Formula & Space group & Case & Theory & Remark & Result \\
\hline
nickel monosilicide & Pnma & zinc atoms randomly occupying silicon lattice sites, Si-site fraction 24%, overall site fraction 12.0/100 & DFT (PBEsol) & a cell changed shape, which a film might not allow & typical nearest-neighbour Zn–Zn separation 3.01 Å; typical shortest Zn–Si distance for each Zn atom 2.60 Å; typical shortest Zn–Ni distance for each Zn atom 2.37 Å; typical nearest-neighbour Si–Si separation 2.60 Å; typical shortest Si–Ni distance for each Si atom 2.26 Å; typical nearest-neighbour Ni–Ni separation 2.61 Å \\
O interstitial in the interfacial region of amorphous Al2O3 on the (-201) surface of β-Ga2O3 & - & 0.7 Å into the β-Ga2O3 from interface 1, bonded to 1 Al + 1 Ga + 1 O at charge +1, bonded to 3 Al at charge -2 & HISS & one site in one model; the same calculation in HSE06 missed its lab check & ε(+1/0) above the β-Ga2O3 valence band maximum 1.78 eV \\
reaction AlH3(N(CH3)3)* → AlH2(N(CH3)3)* + H* on Al/Ir-terminated IrAl(110) precovered with 2.9 CH2CHCH2 per nm² & - & lateral cell area: 1.02 nm² & rev-vdW-DF2 & this method missed its lab check on clean surfaces' barriers; a bond is so stretched that an adsorbate may be little more than its pieces; only an estimate, as no saddle converged & forward activation barrier from the adsorbed reactant 0.45 eV \\
amorphous In-Zn oxide (In:Zn = 1:5) & - & Zn atom (bonded to 4 O; 3.10 Å from the defect) at interstitial H (charge -1; as a hydroxyl; nearest metals Zn at 2.4 Å, Zn at 2.5 Å, Zn at 2.7 Å, Zn at 2.8 Å and Zn at 2.8 Å) & HSE06 on r2SCAN geometries & such values missed their lab check; a learned potential made the glass; it may ionize in a larger cell; metals trap two of the electrons, and in HSE06 such forms are almost never as stable as charge +1 & ⁶⁷Zn quadrupolar coupling constant C_Q 20.4 MHz \\
scandium mononitride & Fm-3m & under uniaxial tension along [110], all other stress components relaxed & DFT (PBEsol) & the same calculation in r2SCAN missed its lab check; in r2SCAN an instability sets in before the peak & ideal strength in tension (first peak of the true stress vs. strain curve) 47.9 GPa \\
platinum dialuminide & Fm-3m & W diffusion via vacancies, replacing aluminum, with an aluminum-site vacancy as its partner & RPBE on r2SCAN geometries & the same calculation in r2SCAN missed its lab check & activation energy for diffusion with a frozen-in vacancy concentration 1.53 eV \\
polar orthorhombic Hf0.5Zr0.5O2 doped with 3.12% Mg (cation-site basis) with both compensating (1.56%) and uncompensated (1.56%) vacancies on the O sites & - & no applied stress, one quasirandom Zr16Hf15MgO62 supercell, single-domain homogeneous reversal by way of the T phase (P4_2/nmc) & r2SCAN+rVV10 & not checked against measurements & ΔE_sw (switching barrier) 52.3 meV per formula unit; total energy change on polarization reversal with the dopant configuration frozen 14.3 meV per formula unit; spontaneous polarisation along c, taken as half the switched charge 50.0 μC/cm2 \\
In-Ga-Zn oxide (amorphous, 2:3:1 metal atomic ratio) & - & O atom (bonded to 2 Ga and 1 Zn; 2.47 Å from the defect) at interstitial H (charge -1; as a hydroxyl; nearest metals Ga at 2.5 Å, In at 2.7 Å, Ga at 2.9 Å, In at 2.9 Å and Ga at 3.1 Å) & r2SCAN meta-GGA & not checked against measurements; a learned potential made the glass; metals trap two of the electrons, and in HSE06 such forms are almost never as stable as charge +1; without the cell's charged background, about 0.2 eV higher per unit of positive charge; with the core hole its sign may differ & initial-state chemical shift of the O 1s binding energy from its mean in the defect-free film -0.18 eV; initial-state O 1s core-level shift (CLS) from the same atom's binding energy in the pristine structure -0.14 eV \\
zinc-blende silicon carbide & - & Mn incorporated on the Si sublattice, neutral charge state, spin moment 3 μ_B, defect density 1×10²⁰ cm⁻³ & r2SCAN + T-matrix and Boltzmann transport & this method missed its lab check; leaves out scattering by the defect's spin or reorientation; rough, as its electronic state depends on the k-points; rough, as an atom is too loosely held to be harmonic; sensitive to a small gap between the defect's levels & mean phonon relaxation rate due to defect scattering at 2 THz 470 ns⁻¹; mean phonon relaxation rate due to defect scattering at 3 THz 210 ns⁻¹; mean phonon relaxation rate due to defect scattering at 4 THz 170 ns⁻¹; mean phonon relaxation rate due to defect scattering at 6 THz 280 ns⁻¹; mean phonon relaxation rate due to defect scattering at 8 THz 180 ns⁻¹; mean phonon relaxation rate due to defect scattering at 12 THz 89 ns⁻¹ \\
surface formed when 5.1 Br atoms per nm² are added to clean Si(100) with p(2×2) dimer buckling & - & recoil ejection of Br from the surface, 4.966 eV Br recoil perpendicular to and away from the surface, outermost site, 1 Br–Si surface bond, cell area 1.18 nm², 0 K, one run & r2SCAN molecular dynamics & - & instantaneous E_k of Br in the surface-normal direction at 16.03 fs 4.09 eV; instantaneous E_k of Br in the surface-normal direction at 34.46 fs 2.86 eV; instantaneous E_k of Br in the surface-normal direction at 52.82 fs 1.94 eV; instantaneous E_k of Br in the surface-normal direction at 80.64 fs 1.12 eV; instantaneous E_k of Br in the surface-normal direction at 112.44 fs 0.79 eV; instantaneous E_k of Br in the surface-normal direction at 152.18 fs 0.62 eV \\
hydroxylated (001) face of monoclinic-phase HfO2 bearing 7.6 bridging OH groups per square nanometer & - & N atom (in C11H24HfN3; bonded to 2 C and Hf; accepting an H bond from O) of reacted HfCp(NMe2)3 (turned into C11H24HfN3 (with H from the slab, on Hf and O)), adsorbed at a surface density of 0.95 × 10¹⁴ per cm² & HSE06 ΔSCF on r2SCAN+rVV10 geometries & its lab check passed, but had no case like this; other products may be lower & N 1s binding energy (referenced to the vacuum level of the adsorbate-free surface, calibrated to one measured line) 403.46 eV \\
gas-phase abstraction Rh(C2H4)2(acac) + NH2 → Rh(CH3C(O)CHC(CH2)O)(C2H4)2 + NH3 & - & acac: acetylacetonate & ωB97X-D3(BJ) & - & Hirshfeld atomic charge of rhodium in product 1 0.36 e; interatomic distance R(N-H) of the newly created bond in the second product 1.01 Å; N–H Mayer bond order in the second product (new bond) 1.00; Hirshfeld charge of the nitrogen atom in the second product -0.33 e \\
β-gallium(III) oxide & C2/m & Ce incorporated on the Ga sublattice, octahedral Ga site, +1 charge state, free-carrier scattering neglected, defect concentration 1×10²⁰ cm⁻³, directionally averaged & HSE06 (partly with r2SCAN force constants) + T-matrix and Boltzmann transport & the same calculation in r2SCAN missed its lab check on dopants that give free carriers; the defect's scattering is probably a little low; probably a little high, from the phonon mesh & κ_L reduction at 300 K 27 %; defect contribution to the thermal resistivity at 300 K 22 m K/kW \\
otherwise H-covered InN(0001) & - & reaction AlCl3(g) + NH2* → NH(AlCl2)* + HCl(g) (exchange with a surface group; the two bonds swap partners) at a surface In atom, H on three top atoms in four, a neighbouring In bears H, 1.30 nm² cell & r2SCAN+rVV10 & not checked against measurements; a higher saddle may lie on the way; other bonds change too; the saddle covers only a later part of the step; the saddle covers only part of the step; the saddle may be that of another motion; the surface rearranged as it relaxed & backward barrier from an intermediate 0.68 eV \\
nickel disilicide & Fm-3m & W diffusion via vacancies, replacing nickel, with a nickel-site vacancy as its partner & r2SCAN meta-GGA & not checked against measurements; activation energies built on it missed their lab check & migration barrier in all three dimensions 3.70 eV; E_saddle,max (solute hops) − E_min (solute–vacancy pair) 3.70 eV \\
tetragonal (P42/nmc) Hf0.5Zr0.5O2 co-doped with 6.25 at.% Y and 3.12 at.% W (cation basis) & - & fully relaxed Zr15Hf14Y2WO64 supercell, one special quasi-random structure & r2SCAN+rVV10 & this method missed its lab check & ε_r^S (static, mean) 44.8; ε_min^S (static, smallest principal value) 21.2; intermediate principal component of the static permittivity tensor (clamped) 47.4; largest principal static dielectric constant at fixed strain 65.7 \\